First-principles data

Compound; Symmetry; System; Theory; Remark; Result
T-yttrium niobate; -; vacant niobium site (Va_Nb); r2SCAN with HSE06 band edges; -; "unpaired electrons (charge -3) 0.00; unpaired electrons (charge -5) 0.00"
tetragonal BaAu2O4; I4_1/a, No. 88; antisite barium on the gold sublattice (Ba_Au); r2SCAN with HSE06 band edges; -; "unpaired electrons (charge 0) 1; unpaired electrons (charge -1) 0.00"
Ca3SbBO3; P63/mmc; O on Sb's site; r2SCAN with HSE06 band edges; -; "unpaired electrons (charge +1) 0.00; unpaired electrons (charge 0) 1; unpaired electrons (charge -1) 0.00"
monoclinic YSc5N6; C2/m, No. 12; chromium incorporated on the scandium sublattice (Cr_Sc), Wyckoff position 4h (0, 0.17, 0.5); r2SCAN with HSE06 band edges; -; "unpaired electrons (charge +3) 0.00; unpaired electrons (charge +2) 1; unpaired electrons (charge +1) 2; unpaired electrons (charge 0) 3"
monoclinic BaBi2O4; C2/m, No. 12; nitrogen incorporated on the oxygen sublattice (N_O), 4i Wyckoff site with reduced coordinates (0.08, 0, 0.17); r2SCAN+rVV10 with HSE06 band edges; -; "unpaired electrons (charge +3) 2; unpaired electrons (charge +2) 1; unpaired electrons (charge +1) 0.00; unpaired electrons (charge -1) 0.00"
10H-SiC; P3m1; Si vacancy, site 1b at 1/3 2/3 0.1; r2SCAN with HSE06 band edges; -; "unpaired electrons (charge +2) 0.00; unpaired electrons (charge +1) 1; unpaired electrons (charge 0) 0.00; unpaired electrons (charge -1) 3; unpaired electrons (charge -2) 2"
tetragonal MgHgCd2Se4; I-42m, No. 121; vacant cadmium site (Va_Cd); r2SCAN+rVV10 with HSE06 band edges; further charges may be stable; "unpaired electrons (charge +2) 0.00; unpaired electrons (charge -1) 1; unpaired electrons (charge -2) 0.00"
trigonal BaPdTeO6; P312, No. 149; vacant oxygen site (Va_O); r2SCAN with HSE06 band edges; -; "unpaired electrons (charge +2) 0.00; unpaired electrons (charge +1) 1; unpaired electrons (charge 0) 0.00; unpaired electrons (charge -1) 1; unpaired electrons (charge -2) 0.00"
La3AgSiS7; P63; Ag vacancy; r2SCAN with HSE06 band edges; -; "unpaired electrons (charge +1) 2; unpaired electrons (charge 0) 1; unpaired electrons (charge -1) 0.00"
wurtzite AlN; P63mc; La on Al's site; r2SCAN with HSE06 band edges; further charges may be stable; "unpaired electrons (charge +1) 1; unpaired electrons (charge 0) 0.00"
orthorhombic Cu2SiS3; Cmc2_1, No. 36; vacant silicon site (Va_Si); r2SCAN with HSE06 band edges; further charges may be stable; "unpaired electrons (charge 0) 0.00; unpaired electrons (charge -1) 1; unpaired electrons (charge -2) 2; unpaired electrons (charge -3) 1"
orthorhombic Ca3VN3; Cmcm, No. 63; phosphorus incorporated on the nitrogen sublattice (P_N), Wyckoff site 8g, x = 0.19, y = 0.62, z = 0.25; r2SCAN with HSE06 band edges; -; "unpaired electrons (charge +1) 1; unpaired electrons (charge 0) 0.00; unpaired electrons (charge -1) 1"
rhombohedral SbSiTe3; R-3, No. 148; oxygen incorporated on the tellurium sublattice (O_Te); r2SCAN+rVV10 with HSE06 band edges; -; "unpaired electrons (charge 0) 0.00; unpaired electrons (charge -1) 1"
rhombohedral indium gallium zinc oxide; R3m, No. 160; vacant zinc site (Va_Zn); r2SCAN with HSE06 band edges; further charges may be stable; "unpaired electrons (charge +3) 1; unpaired electrons (charge +2) 0.00; unpaired electrons (charge 0) 2; unpaired electrons (charge -1) 1; unpaired electrons (charge -2) 0.00"
PbSb2O6-type calcium metaantimonate; P-31m, No. 162; calcium interstitial (Ca_i); r2SCAN with HSE06 band edges; further charges may be stable; "unpaired electrons (charge +2) 0.00; unpaired electrons (charge +1) 1"
tetragonal Cu2BeSiSe4; I-42m, No. 121; phosphorus incorporated on the silicon sublattice (P_Si); r2SCAN with HSE06 band edges; -; "unpaired electrons (charge +1) 0.00; unpaired electrons (charge 0) 1; unpaired electrons (charge -1) 0.00"